Computed values

GGA-PBEsol run on nickel adatom on rhodium (111) finished: nearest-neighbour distance to Rh at the saddle point for the most facile hop = 2.31 Å, adatom height at the transition state of the easiest hop, relative to the clean surface's outermost atom = 1.81 Å, net Bader charge at the saddle point of the lowest-energy hopping path = 0.17 e, magnitude of the Hirshfeld atomic spin population N↑ − N↓ of the adatom at the easiest hop's saddle point = 0.37 μ_B
PBE0-D3(BJ)/SMD//B3LYP-D4 run on Si-C bond-breaking step in wet etching of low-k SiCOH (modeled by the Si(OH)3-CH3 cluster) by aqueous HF2⁻, microsolvated by 6 extra waters, 1 mol/L etchant, associative route (remark: this method missed its lab check) finished: free energy of the pre-reaction complex with respect to the isolated reactants at 25 °C = 3.7 kJ mol⁻¹, free energy of the Si–F bond-forming transition state TS1 relative to the isolated reactants at 25 °C = 69.8 kJ mol⁻¹, Gibbs energy of the addition intermediate at 25 °C measured from the isolated reactants = 48.7 kJ mol⁻¹, Gibbs energy of the Si–C cleavage/H-transfer transition state (TS2) at 25 °C measured from the reactants at infinite separation = 154.0 kJ mol⁻¹, Gibbs free energy of the product complex relative to the separated reactants at 25 °C = -84.8 kJ mol⁻¹
r²SCAN run on a-Ga-Zn-O (cation ratio Ga:Zn = 1:2), Ga atom (bonded to 4 O; 3.66 Å from the defect) (the lower in coupling of 2 such) at interstitial H (charge -1; as H on metal; nearest metals Ga at 1.6 Å, Ga at 2.4 Å, Zn at 3.0 Å, Zn at 3.2 Å and Zn at 3.3 Å) (remark: such values missed their lab check; a learned potential made the glass; usually not the lowest form at this charge; includes a lasting rearrangement of the glass) finished: ⁷¹Ga quadrupole coupling C_Q (eQV_zz/h) = -7.1 MHz, asymmetry parameter of the nuclear quadrupole interaction = 0.80
r2SCAN+rVV10 run on amorphous ZrO2, reaction Zr-O + H2S → Zr-SH + H-O of one molecule with one Zr-O bond, at one 2.18 Å bond picked as typical, with the attacked Zr bonded to 7 O, and the leaving O to 3 Zr at angles of 102° and 103° to the bond (remark: a learned potential made the glass; other bonds change too) finished: zero-point correction ΔE_ZPE for the intact molecule adjacent to the bond before reaction (vs. isolated molecule and pristine glass) = 0.18 eV
HSE run on V_O carrying 2 extra H atoms near the Si4O5N2/Si(001) heterointerface, 1.5 Å deep in a-Si4O5N2, measured from interface 1 (remark: one site in one model; one charge is only metastable; its depth differs with its charge; this method missed its lab check) finished: ε(+1/0) − E_VBM, Si = -1.34 eV
r²SCAN run on amorphous In-Ga oxide (In:Ga = 1:2), Ga atom (bonded to 4 O; 2.81 Å from the defect) at an O vacancy (charge +2; the missing O was bonded to 2 In and 1 Ga; nearest metals In at 2.2 Å, In at 2.3 Å, Ga at 2.8 Å, Ga at 3.3 Å and Ga at 3.5 Å) (remark: not checked against measurements; a learned potential made the glass; includes a lasting rearrangement of the glass; without the cell's charged background, about 0.2 eV higher per unit of positive charge; with the core hole its sign may differ) finished: initial-state Ga 1s core-level binding energy shift relative to the Ga average in the defect-free film = -0.09 eV, initial-state gallium 1s core-electron binding energy minus that of the same atom without the defect = 0.28 eV
harmonic transition-state theory on r2SCAN+rVV10//rev-vdW-DF2 run on elementary step SiHN(CH3)2* → N(CH3)2* + SiH* over Mo/Si-terminated MoSi2(110) (tetragonal phase) (remark: the same calculation in rev-vdW-DF2 missed its lab check on barriers) finished: log10 of the rate constant of the forward reaction in s⁻¹ at 200 °C = 6.1, log10 of the rate constant of the forward reaction in s⁻¹ at 300 °C = 7.5, log10 of the rate constant of the forward reaction in s⁻¹ at 400 °C = 8.4, log10(k_rev/s⁻¹) at 300 °C, per site at unit coverages = 7.0
RPBE//rev-vdW-DF2 run on the reaction Ir(Me-amd)(CO)2* → Ir(CH3NC(CH3)NCH2)(CO)2* + H* on Ir(111) precovered with 11.2 Al per nm², 1.61 nm² cell, Me-amd: N,N'-dimethylacetamidinate (remark: the barrier may be far too high, as the path may not begin at the reactant's lowest pose; the search may have missed a lower arrangement of the layer; only an estimate, as no saddle converged) finished: transition-state level on the energy profile, with the gas-phase reactant as zero = -0.59 eV
RPBE on rescaled r2SCAN geometries run on Mo in Im-3m, Cu-H pair (Cu on Mo's site and interstitial H), 108-site supercell (remark: not checked against measurements; only an order of magnitude, with no vibrational entropy) finished: log10 of the equilibrium association constant K = [XY]/([X][Y]) in dilute solution at 100 °C (pair and free-solute concentrations per host atom) = 5.3, log10 of the equilibrium association constant K = [XY]/([X][Y]) in dilute solution at 400 °C (pair and free-solute concentrations per host atom) = 3.2
r2SCAN ΔSCF on r2SCAN+rVV10 geometries run on hydroxylated anatase TiO2(001) surface (4.7 terminal OH/nm²), F atom (in F2HOTi; bonded to Ti; accepting an H bond from O; one of 2 alike) of the adsorbed product of the step O-TiF3* + H2O → O-TiF2(OH)* + HF (earlier: TiF4 binds at O-H and loses F as HF), areal coverage of 0.78 per square nanometer (remark: its lab check passed, but had no case like this; the real surface's full reconstruction is left out; the product may have lower forms) finished: BE(F 1s) relative to E_vac of the surface prior to adsorption (single-line experimental calibration) = 690.02 eV
r²SCAN run on theta-Al2O3, Va_Al-mediated Y_Al diffusion, path: the lowest for long-range travel along one line, charge -3 (remark: a rival form or path lies close; not checked against measurements) finished: lowest principal component of the activation elastic dipole tensor, transition state minus the orientation average of the ground state (positive if the crystal expands) = -15.2 eV, intermediate principal value of the saddle-point elastic dipole tensor relative to the orientation-averaged ground state (positive = expansive) = 9.2 eV, max. principal value of the migration dipole tensor, transition state minus orientational average of the ground state (> 0 for expansion) = 24.3 eV
RPBE on r2SCAN geometries run on ZrC in Fm-3m, Os on C's site (remark: not checked against measurements) finished: heat of solution of osmium (references: bulk Os, diamond-phase carbon) = 7.02 eV
HSE06 ΔSCF run on amorphous Al2O3 on an amorphous In3GaZn2O8 substrate, O atom (bonded to 3 Al at 1.73 to 2.04 Å; 5.0 Å from the defect's centre; 4.3 Å into the amorphous Al2O3 from the interface) at an O vacancy (charge 0; 0.4 Å into the amorphous Al2O3 from the interface) in a stack (remark: atoms' shifts narrowly missed their lab check; one small model of the interface) finished: ΔEB(O 1s) referenced to the average line position inside the a-Al2O3 layer without the defect = -0.44 eV
PBEsol in Quantum ESPRESSO on VASP's geometries run on SnS-type PbSnSeTe monolayer in which Sn and Se sit on the upper side and Pb and Te on the lower side, optimized after seeding polar displacements (remark: not checked against measurements) finished: in-plane 2D polarization = 181 pC/m
r2SCAN+rVV10//rev-vdW-DF2 run on MoP(PF3)2* dissociation to Mo(PF3)2* and P* on the Mo/N termination of β-Mo2N(001) (remark: the same calculation in rev-vdW-DF2 missed its lab check; the saddle has no imaginary mode on a rigid slab) finished: activation energy from the adsorbed reactant = 0.03 eV
r2SCAN on r2SCAN+rVV10 geometries run on anatase TiO2 (101) (bulk I41/amd, free-standing slab, 6 cation layers), 2×1 cell, bare, 1 Ba on Ti sites and 1 O vacancy per 39 Å² cell, dopants in the outermost cation layer (remark: the same calculation in r2SCAN+rVV10 missed its lab check) finished: ΔE_seg(Ba) relative to the central layer, negative favors segregation = -1.640 eV per Ba